r²SCAN run on Sr4As2Se (I-42d) finished: formation energy = -1.66 eV atom⁻¹
r²SCAN run on D022 titanium trialuminide finished: density = 3.42 g/cm3, E_hull (compound itself excluded from the hull) = 9 meV/atom, E_coh = 4.30 eV atom⁻¹, total DOS at the Fermi energy = 0.39 per eV per atom [lab value: density = 3.3 g/cm³]
r²SCAN run on Co2MoSi2Ti (Pmn21, no. 31) finished: rigidity modulus = 130 GPa, tensile modulus = 329 GPa
r²SCAN run on F36KNa11Rh6 (P321, no. 150) finished: density = 3.62 g/cm3, E_hull (compound itself excluded from the hull) = 26 meV/atom, E_coh = 3.78 eV atom⁻¹